cubic perovskite YAlO3 (space group Pm-3m, cubic) | r²SCAN | hole effective mass (harmonic mean over directions) 0.757 mₑ
In6P5As (space group C222, orthorhombic), (001) biaxial strain, ε = -1.2% | r²SCAN+D3(BJ) | hole effective mass (harmonic mean over directions) 0.150 mₑ
Ge2SnTiO6 (space group P4/mmm, tetragonal) | MS2 (remark: doubtful) | hole effective mass (harmonic mean over directions) 1.431 mₑ
Hf2ZrTiO8 (space group Pmm2), at 10 GPa | optB88-vdW (remark: doubtful: the differences between the cells may be largely numerical noise or rounding) | hole effective mass (harmonic mean over directions) 1.140 mₑ
PbSnP2 (space group P3m1, trigonal) | DFT-LDA (remark: doubtful: the gap is so narrow that the bands may be inverted) | hole effective mass (harmonic mean over directions) 0.359 mₑ
BiSbSeTe2, sheet, +4% biaxial strain in its plane | rVV10 | hole effective mass (harmonic mean over directions) 0.700 mₑ | strain energy Es 22.73 meV/atom | average in-plane stress (tensile positive) 2.625 N/m
MgLaLuO4 (space group I4mm, tetragonal), at 1.5 GPa | GGA-PBEsol (remark: doubtful) | hole effective mass (harmonic mean over directions) 2.171 mₑ
ZrSiC2 (space group P3m1, trigonal) | GGA-PBE | hole effective mass (harmonic mean over directions) 2.089 mₑ
InSc4N5 (space group R-3m, rhombohedral) | GGA-PBE | hole effective mass (harmonic mean over directions) 0.400 mₑ | GH 128.8 GPa | Young's modulus (Voigt–Reuss–Hill average) 315.6 GPa | C11 389.4 GPa | C12 101.5 GPa
Mo4S3Te5 (space group Cm, monoclinic), uniaxially strained by -2.4% along [010] | optB88-vdW | hole effective mass (harmonic mean over directions) 1.452 mₑ
InGa4N5 (space group R3m), -1.5% biaxial strain in the (0001) plane | DFT-LDA | hole effective mass (harmonic mean over directions) 0.479 mₑ | strain energy Es 7.116 meV/atom | mean in-plane stress (negative in compression) -6.357 GPa
InScN2 (space group P4/mmm, tetragonal) | GGA-PBEsol (remark: doubtful) | hole effective mass (harmonic mean over directions) 0.516 mₑ
ZrSi3O8 (space group P2/m) | vdW-DF-cx | hole effective mass (harmonic mean over directions) 1.777 mₑ
Sn3Ge3N8 (space group R-3m), +1.5% biaxial strain in the (0001) plane | PBE+D3(BJ) (remark: doubtful) | hole effective mass (harmonic mean over directions) 1.072 mₑ
GaTe, atomically thin sheet | r²SCAN (remark: doubtful) | hole effective mass (harmonic mean over directions) 1.750 mₑ
InGaP2 (space group P3m1), +1.5% biaxial strain in the (0001) plane | GGA-PBE | hole effective mass (harmonic mean over directions) 0.157 mₑ | strain energy Es 4.534 meV/atom | mean in-plane stress (negative in compression) 2.079 GPa